{"compound": "individual Na atom on the (0001) surface of Ti", "method": "transition-state theory on PBEsol", "remark": "the same calculation in r2SCAN+rVV10 missed its lab check on barriers; a barrier under about 0.01 eV isn't resolved; the program warned about an electronic state; the prefactor is assumed, and may be tenfold off; only a scale, as the barrier is under 3 kT", "adatom hop rate per path along the easy diffusion direction at 25 °C [s⁻¹]": 5.5e+12, "adatom hop rate per path along the easy diffusion direction at 100 °C [s⁻¹]": 7.1e+12, "adatom hop rate per path along the easy diffusion direction at 250 °C [s⁻¹]": 1e+13, "adatom hop rate per path along the easy diffusion direction at 400 °C [s⁻¹]": 1.3e+13}
{"compound": "HfO2", "space_group": "No. 29", "system": "substitutional C on the O site complexed with substitutional N on the O site, charge 0, spin 1/2, on the O site with 4 Hf at a mean 2.18 Å and the O site with 4 Hf at a mean 2.18 Å, about C1 symmetry, nucleus: Hf with 6 O at 2.07 to 2.22 Å and 1 C at 2.37 Å, 2.37 Å from the atom with the most spin", "method": "DD-PBE0 on HSE06 geometries", "remark": "the electron may be partly the host's own; the isotropic part lacks core polarization", "A_iso(¹⁷⁷Hf) [MHz]": 71.5, "dipolar ¹⁷⁷Hf hyperfine coupling constant T (A∥ = a_iso + 2T) [MHz]": 5.97}